| Formula | Symmetry | Case | Theory | Remark | a<sub>iso</sub>(¹⁴N) [MHz] | Dipolar hyperfine coupling T of ¹⁴N (A∥ = A<sub>iso</sub> + 2T) [MHz] | ¹⁴N quadrupole coupling constant e²qQ/h [MHz] | Voronoi atomic spin population ρ [electrons] |
|---|---|---|---|---|---|---|---|---|
| wurtzite AlN | P63mc | Ru on Al's site, charge -1, spin 1, about C3v symmetry, nucleus: N with 4 Al at 1.86 to 1.89 Å, 4.8 Å from the atom with the most spin, mean of 6 alike | DD-PBE0 on HSE06 geometries | the ground state is unsure | 1.18 | 0.20 | -0.42 | 0.006 |